formula  symmetry  case  functional  remark  DOS(EF) normalised by the number of atoms in the conductor [states/(eV atom)]
copper dialuminide  I4/mcm, no. 140  free-standing (100) slab, 1.1 nm thick,, 11-atomic-layer slab with two Al-terminated surfaces, each cleaved 1.09 Å above the underlying Al layer, top side carrying an ordered Cl adlayer of 3.5 × 10¹⁴ atoms/cm²  RPBE on rescaled r2SCAN geometries  partly reconstructed from the ideal cut  0.368